First-principles data

Formula & Symmetry & Theory & Density ρ [g/cc] & Energy above the convex hull of competing phases [meV atom⁻¹] & Cohesive energy per atom [eV per atom] \\
\hline
In₂SiS₅ & C2/m & r2SCAN+rVV10 & 3.68 & 11 & 3.94 \\
Bi2SnO4 & P1 & r2SCAN+rVV10 & 8.19 & 69 & 4.28 \\